Simulation summary

Task: estimate the DFT (r2SCAN) result for GdRe4Si2 (space group Pnnm) (remark: metallic, and in good metals electrons carry most of the heat).
Answer: B/G ratio 2.23, longitudinal sound velocity 5.32 km/s, shear-wave speed cs 2.82 km/s, average elastic wave velocity vm 3.15 km/s, characteristic Debye temperature Θ 372 K and minimal lattice thermal conductivity (k_min) 0.96 W m-1 K-1

Q: What does DFT (r2SCAN) give for CrCo2InC (space group P4/mmm)?
A: The imaginary part of the interband dielectric function at 3 eV is 8.8 and the imaginary part of the interband dielectric function at 5 eV is 12.

Q: What does DFT (r2SCAN) give for PtSnSb (space group P2/m)?
A: The number of 5d electrons per platinum atom in filled states is 9.0, the band center ε_5d − EF of occupied Pt states is -3.80 eV, the number of 5s electrons per tin atom in filled states is 1.6, the band center ε_5s − EF of occupied Sn states is -7.02 eV, the number of 5p electrons per tin atom in filled states is 2.5 and the band center ε_5p − EF of occupied Sn states is -2.91 eV.

Task: estimate the r2SCAN+rVV10 result for At3Cl2 (space group P1).
Answer: energy above the ground-state hull 48 meV/atom, density ρ 5.60 g/cm^3 and DFT+SOC formation energy -0.283 eV per atom

Q: What does r2SCAN+rVV10 give for calcium monocarbide (space group C2/m) (remark: metallic, and in good metals electrons carry most of the heat)?
A: The B/G ratio is 2.35, the longitudinal sound velocity is 5.06 km/s, the shear-wave speed cs is 2.64 km/s, the average elastic wave velocity vm is 2.95 km/s, the characteristic Debye temperature Θ is 312 K and the minimal lattice thermal conductivity (k_min) is 0.73 W m-1 K-1.

Task: estimate the r2SCAN+U+rVV10 shifted to the HSE06 gap result for TiCl3 (space group C2/c).
Answer: calculated absorption onset relative to the band gap 0.06 eV, lowest photon energy with direct absorption coefficient α_dir ≥ 10 μm⁻¹ 4.54 eV, direct-transition absorption coefficient α(589 nm) 0.00 per μm and maximum theoretical PV efficiency for a 0.5-micrometer-thick absorber (direct absorption only) 8.5 %

Task: estimate the r2SCAN+rVV10 result for the 151Eu Mössbauer spectrum of EuCl2 (space group Pnma).
Answer: isomer shift (IS) at the Eu site relative to EuF3 -14.4 mm/s, e²qQ for Eu -8.75 mm/s, Eu-site Vzz -6.96 ×10²¹ V/m² and asymmetry parameter of the electric field gradient at Eu 0.74

Task: estimate the DFT (r2SCAN) result for MoMnGaC (space group P-6m2).
Answer: atomic volume 12 Å^3/atom

Q: What does DFT (r2SCAN) give for LaAu4Ga2Al (space group R-3m)?
A: The size of the Al NMR quadrupolar coupling CQ is 1.58 MHz and the highest Al NQR frequency is 0.474 MHz.

Task: estimate the DFT (r2SCAN) result for Pt2AuGe4 (space group R-3m).
Answer: imaginary part of the interband dielectric function at 3 eV 15 and imaginary part of the interband dielectric function at 5 eV 7.1

Q: What does r2SCAN+rVV10 give for lead(IV) sulfide (space group Pa-3)?
A: The B/G ratio is 5.73, the longitudinal sound velocity is 3.30 km/s, the shear-wave speed cs is 1.24 km/s, the average elastic wave velocity vm is 1.41 km/s, the characteristic Debye temperature Θ is 139 K and the minimal lattice thermal conductivity (k_min) is 0.36 W m-1 K-1.

Q: What does hybrid DFT (HSE06) give for Sr5ZnGa6S15 (space group Ama2)?
A: The calculated minimum vertical gap between the valence and conduction bands is 3.61 eV and the calculated E_gap with SO coupling is 3.59 eV.